Simulation summary

## YScS₃ (Pnma)
r2SCAN meta-GGA results
root-mean-square displacement of Y along one axis at 0 K: 0.042 angstrom
root-mean-square displacement of Sc along one axis at 0 K: 0.048 angstrom
root-mean-square displacement of S along one axis at 0 K: 0.051 angstrom

## CaLaPS (R3m)
r2SCAN+rVV10 and r2SCAN results
remark: signs depend on the cell's orientation
piezoelectric tensor component e15: -0.10 C/m²
piezoelectric tensor component e22: 0.08 C/m²
piezoelectric tensor component e31: 0.08 C/m²
piezoelectric tensor component e33: -0.01 C/m²

## Cu₂CrSe₄ (I4̄2m), temperature: 300 K
r2SCAN+rVV10 results
a-axis lattice thermal conductivity of a single 100 nm grain: 4.0 W/m-K
b-axis κph within one 100 nm crystallite: 4.0 W/m-K
intragrain lattice thermal conductivity along c for a grain size of 100 nm: 0.74 W/m-K

## lanthanum lutetium oxide (R3̄)
r2SCAN meta-GGA results
remark: without LO-TO splitting
maximum zone-center phonon frequency (no LO-TO splitting): 571 1/cm

## ordered Mg₀.₅Zn₀.₅S (Pmn2₁), electron transport
HSE06 + SOC results
Seebeck coefficient at 300 K and a carrier concentration of 1e+18 cm⁻³: -311 uV/K
Seebeck coefficient at 300 K and a carrier concentration of 1e+19 cm⁻³: -134 uV/K
Seebeck coefficient at 300 K and a carrier concentration of 1e+20 cm⁻³: -35 uV/K

## BaCo₄InO₇ (P1)
r2SCAN+U results
F_vib(50 K): 56 meV/atom
F_vib(100 K): 53 meV/atom
F_vib(200 K): 40 meV/atom
F_vib(298 K): 19 meV/atom
F_vib(600 K): -84 meV/atom
F_vib(1000 K): -277 meV/atom

## M-LiTa₃O₈, electron transport
r2SCAN + SOC results
Seebeck coefficient at 900 K and a carrier concentration of 1e+18 cm⁻³: -728 uV/K
Seebeck coefficient at 900 K and a carrier concentration of 1e+19 cm⁻³: -530 uV/K
Seebeck coefficient at 900 K and a carrier concentration of 1e+20 cm⁻³: -332 uV/K
Seebeck coefficient at 900 K and a carrier concentration of 1e+21 cm⁻³: -142 uV/K

## Sc₄Ti₃O₁₂ (P1)
r2SCAN meta-GGA results
remark: signs depend on the cell's orientation
NLO coefficient d11: 6.61 pm/V
NLO coefficient d12: 2.50 pm/V
NLO coefficient d13: 1.99 pm/V
NLO coefficient d16: -1.68 pm/V
NLO coefficient d31: 0.97 pm/V
NLO coefficient d33: -0.50 pm/V

## CaAgAs (P6̄2m)
r2SCAN meta-GGA results
F_vib(50 K): 24 meV/atom
F_vib(100 K): 19 meV/atom
F_vib(200 K): -5 meV/atom
F_vib(298 K): -40 meV/atom
F_vib(600 K): -190 meV/atom
F_vib(1000 K): -450 meV/atom

## ordered CuIn₀.₅Al₀.₅Se₀.₅S₁.₅ (P1)
r2SCAN meta-GGA results
remark: signs depend on the cell's orientation
Pockels coefficient r12: 0.31 pm/V
Pockels coefficient r11: 0.30 pm/V
Pockels coefficient r53: 0.17 pm/V
Pockels coefficient r31: 0.12 pm/V
Pockels coefficient r62: 0.11 pm/V
Pockels coefficient r21: -0.01 pm/V

## copper(II) uranate (P2₁/c)
r2SCAN meta-GGA results
cell volume per atom: 13 Å3/atom

## NaFe(SeO₃)₂ (Pnma)
r2SCAN+U results
remark: has imaginary modes; without LO-TO splitting
maximum zone-center phonon frequency (no LO-TO splitting): 854 1/cm